compound & case & theory & remark & core-level In 3d binding-energy shift (relative to its element's mean in the defect-free film) [eV] \\
\hline
amorphous InGaZnO4 of low density (5.24 g/cm³) & In atom (with a share of the trapped electrons; neighbours O at 2.10, 2.20 and 2.29 Å; nearest metal In at 2.74 Å; 4.5 Å from the defect) at interstitial H (charge -1; as a hydroxyl; nearest metals Zn at 2.6 Å, In at 2.7 Å, In at 2.7 Å, Ga at 3.0 Å and Ga at 3.3 Å) & LAK ΔSCF on r²SCAN geometries & not checked against measurements; a learned potential made the glass; metals trap two of the electrons, and in HSE06 such forms are almost never as stable as charge +1; includes a lasting rearrangement of the glass; without the cell's charged background, about 0.2 eV higher per unit of positive charge & -0.52 \\